NbVCo3Cu3 (space group P-4m2); SevenNet-l3i5 (machine-learned potential); lowest Γ-point phonon frequency excluding acoustic modes (imaginary reported as negative) 72.16 cm⁻¹
HfPtSe4, 2D sheet; PBE0@PBE; calculated band gap Eg 1.29 eV